crystal & space group & functional & remark & total magnetic moment per atom [μ_B/atom] \\
\hline
tetragonal PdO & - & GGA-PBE & - & 0.00 \\
Rb2MoSe4 & #62 & r2SCAN+rVV10 & - & 0.00 \\
Y3Mn3Ga2Ge & #189 & r²SCAN & - & 0.00 \\
Tb6OsPt & I222 & r²SCAN & 4f moments left out & 0.00 \\
Rb4ZnCrSe4 & Cmme & GGA-PBE & - & 0.00 \\
LiPtAl2 & Fm-3m & GGA-PBE & - & 0.00 \\
B2 ScZn & #221 & GGA-PBE & - & 0.00 \\
MnW2O7 & R-3 & r2SCAN+U & - & 0.00 \\
ilmenite-type NaNbO3 & R-3 & r²SCAN & - & 0.00 \\
LuYCl3 & #12 & HSEsol & - & 0.00 \\
CuSe2Cl & #14 & r2SCAN+D4 & - & 0.00 \\
Y3Mg2Sn3 & #193 & r²SCAN & - & 0.11 \\
CsBCl4 & #62 & r2SCAN+rVV10 & - & 0.00 \\
LuNi2O4 & #88 & r²SCAN & - & 0.14 \\
LaPt2Al2 & P4/nmm & r²SCAN & - & 0.00 \\
BPS3 & #148 & r2SCANh & - & 0.00 \\